Relaxed structures from a DFT study of MgCp2 adsorbed on amorphous SiO2 with 4.1 OH per nm²

They can include metastable forms and reference structures, such as a clean host or a free molecule. Learned potentials proposed many of the starting structures, and made any amorphous part.

A slab (C10H22MgO60Si29), relaxed in r2SCAN+rVV10 with the first 34 atoms held:
122
Lattice="12.0481 0 0 -0.1842 12.0409 0 0 0 32" pbc="T T F"
H 6.495 8.504 5
H 1.397 2.37 5.221
H 5.891 4.253 5.189
H 11.44 11.547 5.236
O 0.269 11.591 5.618
O 0.771 2.226 5.933
O 8.161 3.645 6.092
H 10.633 4.226 6.212
Si 6.606 3.958 6.436
Si 6.571 8.685 6.449
Si 0.771 0.764 6.654
O 7.192 10.182 6.744
H 2.94 4.14 6.884
Si 9.444 3.98 7.027
O 5.941 2.668 7.147
O 7.549 7.546 7.092
O 5.076 8.57 7.086
O 2.237 0.405 7.21
O 6.488 5.182 7.481
O 9.145 0.083 7.704
O 11.695 0.874 7.784
O 9.067 5.368 7.81
O 3.884 10.753 7.875
O 9.703 2.679 7.951
Si 7.654 6.183 7.968
Si 7.948 10.878 8
Si 3.326 0.06 8.346
Si 10.2 1.178 8.301
Si 4.285 9.267 8.312
O 8.806 9.659 8.647
O 2.967 8.441 8.835
O 6.863 11.426 9.101
O 5.329 9.28 9.562
O 2.308 11.819 9.685
Si 3.033 4.289 8.32
O 3.066 5.887 8.421
O 4.472 1.16 8.656
Si 5.362 2.508 8.658
O 4.396 3.743 8.996
O 1.824 3.568 9.12
O 7.34 6.398 9.549
Si 2.858 7.005 9.534
O 6.542 2.6 9.773
O 10.349 1.105 9.905
O 1.387 6.745 10.164
Si 9.171 9.488 10.227
O 11.755 3.278 10.514
Si 1.325 3.302 10.643
O 4.124 7.021 10.563
O 10.628 10.063 10.552
O 9.043 3.205 10.698
O 9.015 7.962 10.691
Si 7.083 11.501 10.707
Si 10.458 2.402 10.88
Si 4.968 8.38 10.908
Si 7.629 2.446 10.957
Si 7.692 7.067 10.977
Si 1.987 0.269 11.139
O 7.962 0.866 11.07
O 8.111 10.337 11.107
O 1.959 1.905 11.208
O 0.298 11.813 11.393
O 6.403 7.933 11.503
O 1.747 4.577 11.575
Si 1.168 6.105 11.641
O 5.815 11.377 11.707
O 4.011 9.234 11.884
Si 11.349 10.648 11.874
O 8.048 6.053 12.191
H 5.055 4.933 12.301
O 11.715 6.042 12.252
O 2.723 11.572 12.256
O 10.662 1.936 12.402
O 7.135 2.845 12.447
O 0.094 9.389 12.492
O 1.881 7.238 12.574
O 10.285 11.354 12.908
Si 3.335 10.239 12.962
C 4.549 4.875 13.254
Si 1.073 8.429 13.357
Si 5.885 11.371 13.358
Si 10.282 0.827 13.505
H 4.138 2.692 13.471
Si 8.47 6.533 13.698
H 8.01 10.721 13.674
Si 7.34 1.963 13.803
O 8.515 8.138 13.799
H 7.728 8.705 13.816
O 6.175 0.848 13.883
O 8.735 1.133 13.919
C 4.061 3.694 13.867
Si 11.51 6.156 13.889
H 4.44 7.009 13.894
O 2.247 9.434 13.865
O 7.111 10.447 13.891
O 4.527 10.732 13.932
C 4.216 5.969 14.088
O 9.933 6.021 14.145
O 0.102 7.601 14.371
O 0.172 4.929 14.665
O 11.261 0.932 14.781
H 1.137 4.928 14.767
O 7.418 5.848 14.755
O 7.151 3.049 14.99
C 3.426 4.058 15.079
H 11.43 1.802 15.151
Mg 5.799 4.615 15.213
C 3.521 5.47 15.216
H 7.797 5.723 15.666
H 2.979 3.377 15.789
H 7.354 2.859 15.958
H 3.163 6.054 16.053
C 6.279 5.141 17.494
H 5.593 5.98 17.503
C 5.923 3.78 17.645
C 7.7 5.227 17.555
H 8.277 6.145 17.59
H 4.917 3.391 17.718
C 8.204 3.932 17.744
C 7.118 3.032 17.793
H 9.248 3.668 17.837
H 7.175 1.971 17.998

A slab (C10H22MgO60Si29), relaxed in r2SCAN+rVV10 with the first 34 atoms held:
122
Lattice="12.0481 0 0 -0.1842 12.0409 0 0 0 32" pbc="T T F"
H 6.495 8.504 5
H 1.397 2.37 5.221
H 5.891 4.253 5.189
H 11.44 11.547 5.236
O 0.269 11.591 5.618
O 0.771 2.226 5.933
O 8.161 3.645 6.092
H 10.633 4.226 6.212
Si 6.606 3.958 6.436
Si 6.571 8.685 6.449
Si 0.771 0.764 6.654
O 7.192 10.182 6.744
H 2.94 4.14 6.884
Si 9.444 3.98 7.027
O 5.941 2.668 7.147
O 7.549 7.546 7.092
O 5.076 8.57 7.086
O 2.237 0.405 7.21
O 6.488 5.182 7.481
O 9.145 0.083 7.704
O 11.695 0.874 7.784
O 9.067 5.368 7.81
O 3.884 10.753 7.875
O 9.703 2.679 7.951
Si 7.654 6.183 7.968
Si 7.948 10.878 8
Si 3.326 0.06 8.346
Si 10.2 1.178 8.301
Si 4.285 9.267 8.312
O 8.806 9.659 8.647
O 2.967 8.441 8.835
O 6.863 11.426 9.101
O 5.329 9.28 9.562
O 2.308 11.819 9.685
Si 3.007 4.29 8.328
O 2.995 5.887 8.445
O 4.47 1.166 8.66
Si 5.36 2.519 8.668
O 4.383 3.754 8.986
O 1.807 3.569 9.147
O 7.342 6.423 9.541
Si 2.844 7.014 9.562
O 6.516 2.625 9.819
O 10.326 1.088 9.906
Si 9.21 9.489 10.215
O 1.4 6.777 10.264
O 11.735 3.251 10.549
O 10.69 10.022 10.514
O 4.142 7.01 10.55
Si 1.306 3.298 10.669
O 9.012 7.981 10.727
Si 7.097 11.483 10.698
O 9.03 3.179 10.753
Si 10.441 2.364 10.91
Si 4.954 8.387 10.9
Si 7.598 2.448 11.016
Si 7.669 7.098 10.969
O 7.908 0.864 11.098
O 8.194 10.383 11.098
Si 2.02 0.272 11.152
O 1.963 1.906 11.223
O 0.342 11.786 11.411
O 6.402 7.992 11.483
O 1.704 4.566 11.622
Si 1.179 6.111 11.735
O 5.833 11.244 11.674
O 3.941 9.222 11.834
Si 11.412 10.591 11.846
O 7.976 6.084 12.182
O 2.785 11.604 12.268
O 10.668 1.847 12.412
O 11.722 6.105 12.353
O 0.173 9.323 12.426
O 7.152 2.81 12.538
H 5.088 5.391 12.68
O 1.947 7.191 12.686
O 10.331 11.257 12.891
Si 3.362 10.239 12.952
Si 5.942 11.241 13.317
H 4.235 2.946 13.387
Si 1.145 8.437 13.386
Si 10.298 0.723 13.506
H 8.077 10.568 13.475
C 4.642 5.126 13.628
O 6.192 0.719 13.81
Si 7.347 1.837 13.839
Si 8.213 6.474 13.754
O 7.204 10.341 13.82
O 8.754 1.022 13.919
Si 11.332 6.414 13.928
O 2.269 9.484 13.883
O 4.598 10.608 13.917
C 4.188 3.837 13.998
O 9.779 6.778 13.997
H 7.286 8.596 14.029
O 7.292 7.661 14.293
O 0.162 7.704 14.446
O 7.798 5.165 14.63
C 4.381 6.01 14.706
H 4.616 7.064 14.733
O 11.271 0.803 14.788
O 11.615 5.123 14.865
H 0.475 4.972 15.146
O 7.087 2.731 15.155
H 11.271 1.608 15.312
C 3.647 3.92 15.304
Mg 5.996 4.447 15.437
H 8.314 5 15.456
C 3.763 5.265 15.74
H 3.241 3.096 15.874
H 7.4 2.511 16.085
H 3.46 5.65 16.704
H 9.099 5.532 17.323
C 8.347 4.763 17.453
C 6.945 4.982 17.571
H 6.455 5.95 17.58
H 9.561 2.923 17.697
C 8.591 3.401 17.692
C 7.357 2.761 17.945
C 6.338 3.741 17.879
H 5.291 3.585 18.106
H 7.219 1.725 18.224

A slab (H12O60Si29), relaxed in r2SCAN+rVV10 with the first 34 atoms held:
101
Lattice="12.0481 0 0 -0.1842 12.0409 0 0 0 28" pbc="T T F"
H 6.495 8.504 5
H 1.397 2.37 5.221
H 5.891 4.253 5.189
H 11.44 11.547 5.236
O 0.269 11.591 5.618
O 0.771 2.226 5.933
O 8.161 3.645 6.092
H 10.633 4.226 6.212
Si 6.606 3.958 6.436
Si 6.571 8.685 6.449
Si 0.771 0.764 6.654
O 7.192 10.182 6.744
H 2.94 4.14 6.884
Si 9.444 3.98 7.027
O 5.941 2.668 7.147
O 7.549 7.546 7.092
O 5.076 8.57 7.086
O 2.237 0.405 7.21
O 6.488 5.182 7.481
O 9.145 0.083 7.704
O 11.695 0.874 7.784
O 9.067 5.368 7.81
O 3.884 10.753 7.875
O 9.703 2.679 7.951
Si 7.654 6.183 7.968
Si 7.948 10.878 8
Si 3.326 0.06 8.346
Si 10.2 1.178 8.301
Si 4.285 9.267 8.312
O 8.806 9.659 8.647
O 2.967 8.441 8.835
O 6.863 11.426 9.101
O 5.329 9.28 9.562
O 2.308 11.819 9.685
Si 3.022 4.287 8.323
O 3.023 5.883 8.446
O 4.471 1.163 8.66
Si 5.363 2.513 8.662
O 4.391 3.748 8.991
O 1.82 3.552 9.127
O 7.339 6.413 9.54
Si 2.857 7.013 9.555
O 6.536 2.619 9.788
O 10.35 1.099 9.903
O 1.402 6.773 10.232
Si 9.172 9.486 10.224
O 11.756 3.269 10.539
O 10.641 10.045 10.522
Si 1.326 3.287 10.65
O 4.131 7.023 10.569
O 9.053 3.2 10.718
O 9.018 7.967 10.698
Si 7.085 11.506 10.707
Si 10.459 2.384 10.892
Si 4.98 8.38 10.913
Si 7.628 2.456 10.969
Si 7.699 7.061 10.977
Si 1.989 0.259 11.14
O 7.957 0.875 11.058
O 8.128 10.353 11.11
O 1.961 1.894 11.221
O 0.301 11.799 11.376
O 6.415 7.94 11.499
O 1.761 4.556 11.591
Si 1.177 6.082 11.683
O 5.821 11.386 11.716
Si 11.383 10.604 11.839
O 4.015 9.229 11.893
O 8.062 6.021 12.149
O 11.712 6.027 12.264
O 2.712 11.556 12.258
O 10.675 1.882 12.402
O 0.159 9.336 12.406
O 7.16 2.836 12.478
O 1.909 7.153 12.679
O 10.33 11.277 12.902
Si 3.332 10.229 12.969
Si 1.081 8.403 13.36
Si 5.876 11.372 13.368
Si 10.296 0.749 13.484
H 7.964 10.545 13.554
Si 8.349 6.449 13.717
Si 7.38 1.917 13.804
O 6.175 0.848 13.911
O 8.738 1.024 13.864
Si 11.429 6.189 13.884
O 8.339 8.054 13.867
H 7.529 8.574 13.942
O 2.243 9.419 13.873
O 7.074 10.423 13.905
O 4.507 10.752 13.941
O 9.864 6.015 14.11
O 0.044 7.631 14.357
O 0.099 4.987 14.715
O 7.276 5.767 14.697
O 11.251 0.878 14.78
H 7.228 4.801 14.768
O 7.33 2.991 15.025
H 11.454 1.763 15.093
H 0.97 5.166 15.074
H 7.431 2.672 15.924

The free adsorbate (C10H10Mg), relaxed in r2SCAN+rVV10:
21
C10H10Mg
Mg 0.01 -0.002 -0.009
C -0.884 -0.902 -1.956
C -0.311 0.352 -2.285
C -1.024 1.357 -1.583
C -2.038 0.724 -0.821
C -1.952 -0.673 -1.051
H -0.572 -1.863 -2.339
H 0.513 0.515 -2.964
H -0.836 2.42 -1.633
H -2.757 1.219 -0.186
H -2.594 -1.427 -0.622
C 1.911 0.734 1.108
C 0.808 0.86 1.991
C 0.304 -0.439 2.251
C 1.093 -1.369 1.528
C 2.086 -0.644 0.821
H 2.52 1.543 0.732
H 0.428 1.783 2.405
H -0.528 -0.679 2.896
H 0.971 -2.442 1.529
H 2.853 -1.068 0.19
